When rhombohedral CdAl4Sb4Se (R3m, No. 160) (uniaxial strain ∥ [11-20]: -2.4%) is calculated with TASK, the hole effective mass m_h* harmonically averaged over directions is 0.269 m_e. We ran rVV10 on monoclinic AlGaTe2 (Cm, No. 8) ((001) biaxial strain, ε = -1.5%) and found that its hole effective mass m_h* harmonically averaged over directions is 0.214 m_e, its strain energy is 3.507 meV/atom and its half-trace of the in-plane stress tensor (compression negative) is -1.203 GPa. When rhombohedral B5PAs3Sb (R3m, No. 160) ((0001)-plane biaxial strain: +1%, cell clamped out of plane) is calculated with PBEsol, the hole effective mass m_h* harmonically averaged over directions is 0.285 m_e, the strain energy is 3.007 meV/atom and the half-trace of the in-plane stress tensor (compression negative) is 3.428 GPa. When trigonal CsRbPdC2 (P3m1, No. 156) is calculated with HSE06 (remark: doubtful), the hole effective mass m_h* harmonically averaged over directions is 0.681 m_e. We ran PBEsol on cubic Cd6TiO8 (Fm-3m, No. 225) (pressurized to 2 GPa) (remark: doubtful: the gap is so narrow that the bands may be inverted) and found that its hole effective mass m_h* harmonically averaged over directions is 0.841 m_e. When tetragonal tungstia (P4/ncc, No. 130) (under uniaxial strain of +3.6% in the [100] direction, other dimensions fixed) is calculated with PBEsol (remark: doubtful), the hole effective mass m_h* harmonically averaged over directions is 1.650 m_e. When hexagonal Pb3S2Te (P63mc, No. 186) is calculated with LDA, the hole effective mass m_h* harmonically averaged over directions is 0.449 m_e. When rhombohedral HgMg3S2Te2 (R3m, No. 160) is calculated with PBEsol (remark: doubtful: the gap is so narrow that the bands may be inverted), the hole effective mass m_h* harmonically averaged over directions is 0.147 m_e.